Ti4PbCaBa2O12 [I4mm, #107] by optB88-vdW -> calculated energy gap 1.80 eV
In [I4/mmm], (001) surface, 4.6 Å film by DFT-PBE -> surface formation energy 0.45 J m⁻² [measured: In (I4/mmm): mean surface energy = 0.63 J/m² (generally measured just below the melting point)]
Ti3Se4 [P63/m, #176], sulfur substituting for selenium (4-fold site), 1 of 16 replaced by DFT-r2SCAN -> energy of substitution -0.43 eV
MgGeO3 [C2/m, #12], (001)-oriented surface, 12.5 Å slab by DFT (LDA) -> E_vac − E_VBM 6.60 eV
HfWN2 [P-6m2], (11-20) surface, 8.8 Å film by DFT (LDA) -> electronic density of states near the Fermi level (within about 0.2 eV) 0.463 states/eV per atom
4H-SiC, aluminum substituting for silicon (site 1 of 2), 1 of 16 replaced by DFT-r2SCAN -> energy of substitution 1.70 eV
VGe2 [P6222, #180], (0001)-oriented surface, 4.4 Å slab by DFT-PBEsol -> surface formation energy 1.69 J m⁻²
Al3In [P63/mmc, #194], (0001)-oriented surface, 10.3 Å slab by PET-OMAD-S (machine-learned potential) -> surface formation energy 0.67 J m⁻²
4H-SnSe2 [P63mc, #186], nanosheet, thickness of 5 layers by HSE06@PBE -> calculated energy gap 0.90 eV [measured: SnSe2 (P-3m1): band gap = 1.03 eV (n-type)]
Ga3SbAs2 [P3m1, #156], neutral antimony vacancy (site 1 of 2), 48-atom supercell by vdW-DF (remark: doubtful) -> total spin moment per cell 0.363 μ_B, maximum atom-resolved spin moment 0.069 μ_B
Sn3Ge3N8 [R3, #146], oxygen substituting for nitrogen (next to 3 Sn), 1 of 16 replaced by DFT-PBEsol -> energy of substitution -1.82 eV
TaHfS3Se [P3m1, #156], neutral sulfur vacancy (site 1 of 3), 24-atom supercell by rev-vdW-DF2 -> electronic density of states near the Fermi level (within about 0.4 eV) 0.347 states/eV per atom